Computed values

According to optB88-vdW//rev-vdW-DF2, the loss of the CH3CH(CH2)CH3 ligand from adsorbed Al(CH3CH(CH2)CH3)(Cp) to form surface-bound Al(Cp) and CH3CH(CH2)CH3 species on Al/Ir-terminated IrAl(110) (remark: this method puts whole depositions too far uphill) has a reaction energy for separately adsorbed reactants and products of 0.19 eV.

According to transition-state theory on r2SCAN+rVV10, the reaction MoCl5 → MoCl4* + Cl* at a full inhibitor layer of methanesulfonic acid (bound by MeSO3H → CH3SO3* + ½ H2; 5.9 per nm²) on clean Mo(110) (1.54 nm² cell, gas at 10 Pa) (remark: not checked against measurements; each molecule is taken to wait as the bound ion; the adsorbed precursor is ionized, so this holds only at about one per cell; the inhibitors move aside, over an unknown barrier; with estimated vibrations) has a log10(ν / s⁻¹) of the reaction out of the adsorbed state at 400 °C of 12.0 and a log10 of the forward rate constant from the adsorbed state (s⁻¹) at 400 °C of -9.3.

According to optB88-vdW//rev-vdW-DF2, the loss of one H atom from adsorbed CH3NC(CH3)NCH2 to the Co/Si-terminated CoSi(100) surface, leaving CH3NC(CH3)NCH* and H* (remark: the same calculation in rev-vdW-DF2 missed its lab check) has an energy barrier for the surface reaction from the adsorbed initial state of 0.96 eV and an apparent activation energy relative to the gas-phase reactant of -2.17 eV.

At the transition-state theory on HSE06-D3(BJ)//r2SCAN+rVV10 level, the reaction SiHCl3(g) → SiHCl2* + Cl* (dissociative adsorption; the two halves go to the two atoms of one dimer) at whichever two nearby dimer atoms give the lowest path (bare Si and bare Si) on clean Si(001)-2×1, strained by +1.5% in its plane (2.44 nm² cell) (remark: r2SCAN+rVV10 missed its lab check on barriers; a barrierless path may exist) shows a log10 of the rate constant in s⁻¹ from the adsorbed state at 800 °C of 11.4 and a log10 of the rate constant in s⁻¹ from the adsorbed state at 1000 °C of 11.5.

According to TASK, an O vacancy near the interface of amorphous HfO2 on amorphous InGaZn4O7 (0.2 Å into the amorphous HfO2 from interface 1, at a site bonded to 2 Hf + 1 Zn) (remark: one site in one model; one charge is only metastable; includes a wider rearrangement of the stack; not converged with the cell's size; the same calculation in HSE06 missed its lab check) has a (+1/0) charge transition level above the VBM of amorphous InGaZn4O7 of 3.02 eV.

At the scalar-relativistic r2SCAN level, an isolated system of one neutral rhodium atom and one neutral gold atom (lowest electronic state found, positive if the Au end is positive) shows an electric dipole moment at an internuclear distance of 1.5 Å of -0.27 D, an electric dipole moment at an internuclear distance of 1.6 Å of -0.38 D, an electric dipole moment at an internuclear distance of 1.8 Å of -1.01 D, an electric dipole moment at an internuclear distance of 2 Å of -1.45 D, an electric dipole moment at an internuclear distance of 2.2 Å of -2.04 D and an electric dipole moment at an internuclear distance of 2.4 Å of -2.40 D.

At the HSE06 ΔSCF on r2SCAN+rVV10 geometries level, a Cl atom (bonded to Hf; one of 4 alike) of intact adsorbed HfCl4 on NH2/H-terminated AlN(10-10) (one NH2 on each top-layer Al, one H on each top-layer N) (coverage 1.08 per nm²) (remark: not checked against measurements) shows a Cl 2p3/2 core-level shift with respect to Hf-bound Cl in gaseous HfCl4 of -3.68 eV.

According to HSE06 on r2SCAN geometries, an In atom (bonded to 6 O; 3.64 Å from the defect) at an O vacancy (charge +2; the missing O was bonded to 2 In and 1 Zn; nearest metals In at 1.9 Å, In at 2.3 Å, Zn at 2.4 Å, Ga at 3.4 Å and Ga at 3.5 Å) in amorphous InGaZnO4 (remark: such values missed their lab check, which had only other elements; a learned potential made the glass; includes a lasting rearrangement of the glass) has a QCC C_Q for In-115 of -347 MHz.

According to HSE06 ΔSCF, a Hf atom (bonded to 7 O at 1.99 to 2.83 Å; 2.9 Å into the amorphous HfO2 from the interface) in a stack of HfO2/Ga-terminated GaAs(001) (remark: atoms' shifts narrowly missed their lab check; one small model of the interface; the frozen core made Hf's shifts 21% too large in test molecules) has a Hf 4f chemical shift from the average binding energy in the bulk-like region of the amorphous HfO2 of -0.23 eV.

According to optB88-vdW//rev-vdW-DF2, MoO(NH3)Cl4 adsorbed on the Mo/N-terminated (001) surface of β-Mo2N (remark: the same calculation in rev-vdW-DF2 missed its lab check) has a ΔEf (vs. Mo(s), HCl(g), NH3(g), H2O(g), H2(g)) of -7.39 eV.

According to r2SCAN+rVV10, GaCl3 on the Ru(0001) surface covered by one monolayer of H occupying fcc threefold hollows (coverage 0.99 per nm², intact) has an energy cost of deforming the surface to its adsorbed geometry of 0.12 eV, an adsorbate contribution to the deformation energy of 0.67 eV, an interaction energy of the strained adsorbate and surface in the distortion/interaction analysis of -1.55 eV, an adsorption energy contribution from nonlocal vdW correlation of -0.49 eV, a change in zero-point energy upon adsorption of 0.01 eV and a highest normal-mode wavenumber of the adsorbate in the harmonic approximation of 383 cm^-1.

At the LAK level, LaRuSi2 (No. 11) (r2SCAN structure, axes b < a < c) shows an average Fermi velocity of 5.16 ×10⁵ m/s.

According to r2SCAN+rVV10, w-Al0.67Sc0.33N:Ga with Ga at 8.33% of cation sites ((0001) film at -1% biaxial strain, one quasi-random Al28Sc16Ga4N48 cell) has a density ρ of 3.648 g/cm3, an effective polar optical phonon frequency in the plane normal to c of 613 cm^-1 and an effective polar phonon frequency (∥ c) of 509 cm^-1.

According to DFT-r2SCAN, wurtzite ZnO with Mg on 41.7% of the cation sites (stress-free, one quasi-random Zn28Mg20O48 cell, uniform polarization reversal through the layered hexagonal structure) has a ½ΔP on switching, c-axis component of 81.3 μC cm⁻².

At the rev-vdW-DF2 level, adsorbed O2 on N/Ti-terminated TiN(100) shows a change in zero-point energy upon adsorption of 0.06 eV, a Bader net charge Q_ads of -1.05 e, a work function change upon adsorption at one adsorbate per 1.07 nm² of 0.83 eV and an upper end of the adsorbate's harmonic vibrational spectrum of 845 cm^-1.

At the transition-state theory on PBE0-D3(BJ)//ωB97M-V level, the gas-phase reaction SeHCl → Se + HCl (remark: not checked against measurements; the products need a change of spin) shows a log10 of the HPL rate constant k∞ in s⁻¹ at 200 °C of -8.5, a log10 of the HPL rate constant k∞ in s⁻¹ at 300 °C of -4.7 and a log10 of the HPL rate constant k∞ in s⁻¹ at 400 °C of -2.0.

At the ωB97X-D3(BJ) level, gaseous MgCl(SMe) (name: chloro(methanethiolato)magnesium) shows a Mg-Cl internuclear distance of 2.178 Å, a Mg-S internuclear distance of 2.263 Å and a bond angle ∠(Cl–Mg–S) of 179 °.

According to r2SCAN+rVV10, the reaction O-H* + SnCl4 → O-SnCl3* + HCl on a-SiO2 in the dried state (surface concentration of free OH: 1.4/nm²) with Si sites that are strained and exposed (1.45 nm² cell) (remark: one patch of a glass that a learned potential made; the slab has a lower form) has a Sn-O distance of the bond formed in the reaction, in the product geometry of 1.94 Å.

According to ωB97X-D3(BJ), the product complex of the gas-phase reaction Si(CH3)3(OCH3) + HOSiH2OSiH2OH → Si(CH3)3(OSiH2OSiH2OH) + CH3OH (singlet; path: proton relay through the neighboring OH; second reactant: a molecular model of a pair of neighbouring silanols; surface modeled: silica) has a Si–O separation for the bond created by the reaction of 1.68 Å, a Si-O Mayer bond order (bond formed by the reaction) of 0.95, a H–O bond length (shorter bond formed by the reaction) of 0.97 Å, a H–O bond order (Mayer) for the shorter of the bonds formed in the reaction of 0.94, a H-O distance, longer of the reaction's new bonds of 0.98 Å and a hydrogen–oxygen Mayer bond order for the longer bond formed during the reaction of 0.88.

According to HSE06 on r2SCAN geometries, an In atom (neighbours O at 2.06, 2.16, 2.16, 2.18 and 2.28 Å; nearest metal Ga at 3.16 Å; 2.3 Å from the defect) at an O vacancy (charge +2; the missing O was bonded to 2 In, 1 Ga and 1 Zn; nearest metals In at 2.1 Å, In at 2.3 Å, Ga at 2.4 Å, Zn at 2.9 Å and Ga at 3.3 Å) in amorphous 3:1:2 indium-gallium-zinc oxide (remark: such values missed their lab check, which had only other elements; a learned potential made the glass; includes a lasting rearrangement of the glass) has a QCC C_Q for In-115 of 432 MHz and an electric field gradient asymmetry parameter of 0.33.

According to ωB97M-V//PBE0-D3(BJ), gaseous BH2 has a ground-state multiplicity of 2.

At the ωB97M-V//ωB97X-D3(BJ) level, the reaction SiF3(OH)⁺(g) → SiF2(OH)(g) + F⁺(g) (remark: not checked against measurements) shows a ΔE of dissociation at 0 K of 11.73 eV.

At the LAK on r2SCAN geometries level, an In atom (with a share of the trapped electrons; neighbours O at 2.11, 2.14, 2.15, 2.31 and 2.51 Å; nearest metal In at 2.92 Å; 2.91 Å from the defect) at interstitial H (charge -1; as a hydroxyl; nearest metals Ga at 2.4 Å, Zn at 2.6 Å, In at 2.8 Å, In at 2.9 Å and Ga at 3.2 Å) in amorphous 1:4:1 indium-gallium-zinc oxide (remark: such values missed their lab check, which had only other elements; a learned potential made the glass; metals trap two of the electrons, and in HSE06 such forms are almost never as stable as charge +1) shows a QCC C_Q for In-115 of 317 MHz and an electric field gradient asymmetry parameter of 0.29.

At the harmonic transition-state theory on r2SCAN+rVV10//rev-vdW-DF2 level, the elementary step BH3* → BH2* + H* on Cl-covered Rh(111) with 4.0 preadsorbed Cl atoms per nm² (1.01 nm² cell) (remark: the same calculation in rev-vdW-DF2 missed its lab check on clean surfaces' barriers; the slab's lower magnetic state isn't used) shows a log₁₀ of the forward rate constant kf (s⁻¹) at 200 °C of 12.2, a log₁₀ of the forward rate constant kf (s⁻¹) at 300 °C of 12.5, a log₁₀ of the forward rate constant kf (s⁻¹) at 400 °C of 12.7 and a log10 of the reverse rate constant in s⁻¹ at 300 °C, per site at unit coverages of 11.7.